First-principles data

a-SiO2 terminated by OSi(CH3)3 (2.1 nm⁻²) and OH (2.1 nm⁻²), N atom (in C5H9N2, which has no bond to the surface; bonded to 3 C; one of 2 alike) of reacted 1,3-dimethylimidazol-2-ylidene (turned into C5H9N2 (with H from the slab, with no bond to the surface)), 0.69 nm⁻² coverage
functional: PBEsol ΔSCF on r²SCAN+rVV10 geometries
remark: not checked against measurements; one small patch, and a learned potential made the glass; the surface is metastable, as it has a lower form; other products may be lower
core-level N 1s binding-energy shift (relative to N bonded to 3 C in gaseous IMe): 1.18 eV

a-HfO2 with OH coverage of 6.7 nm⁻², N atom (bonded to 2 C and Hf; accepting an H bond from O) of intact adsorbed HfCp(NMe2)3, 0.84 nm⁻² coverage
functional: r²SCAN ΔSCF on r²SCAN+rVV10 geometries
remark: not checked against measurements; one small patch, and a learned potential made the glass; at best metastable, as a reacted form is lower; a bond of the surface opens
core-level N 1s binding-energy shift (relative to N bonded to 2 C and Hf in gaseous HfCp(NMe2)3, a mean over 3 such atoms): -0.29 eV
initial-state part of the N 1s shift (relative to N bonded to 2 C and Hf in gaseous HfCp(NMe2)3, a mean over 3 such atoms): 0.64 eV
final-state (screening) part of the N 1s shift (relative to N bonded to 2 C and Hf in gaseous HfCp(NMe2)3, a mean over 3 such atoms): -0.93 eV

bare Ru(0001), N atom (bonded to 2 C and Hf) of intact adsorbed Hf(NEt2)4, coverage 0.63 per nm²
functional: r²SCAN ΔSCF on r²SCAN+rVV10 geometries
remark: not checked against measurements; the hole is probably overscreened in this small cell; a charge-transfer final state, so the main line may lie higher
core-level N 1s binding-energy shift (relative to N bonded to 2 C and Hf in gaseous Hf(NEt2)4, after adding the adsorbate-free surface's work function): 0.30 eV
final-state (screening) part of the N 1s shift (relative to N bonded to 2 C and Hf in gaseous Hf(NEt2)4, after adding the adsorbate-free surface's work function): -1.52 eV

Si3N4 on polar Al0.25Ga0.75N surfaces, N atom (bonded to 4 Si at 1.78 to 1.95 Å; 3.5 Å from the defect's centre; 3.5 Å into the amorphous Si3N4 from the interface at the metal face (0001) of Al0.25Ga0.75N) at an N vacancy (charge +3; 5.3 Å into the amorphous Si3N4 from the interface at the N face (000-1) of Al0.25Ga0.75N) in a stack
functional: PBEsol ΔSCF on HSE06 geometries
remark: atoms' shifts narrowly missed their lab check; one small model of the interface; includes a wider rearrangement of the stack; atoms move off their sites
core-level N 1s binding-energy shift (relative to the same atom without the defect): 2.40 eV
initial-state part of the N 1s shift (relative to the same atom without the defect): 2.44 eV
final-state (screening) part of the N 1s shift (relative to the same atom without the defect): -0.04 eV